Task: estimate the rev-vdW-DF2 result for the reaction Ru(Me-amd)2(CO)2* + O* → Ru(Me-amd)2(CO)* + CO2* on Ru(10-15) (Me-amd: N,N'-dimethylacetamidinate) (remark: this method missed its lab check; only an estimate, as no saddle converged).
Answer: reaction barrier referenced to the separately adsorbed reactants 2.06 eV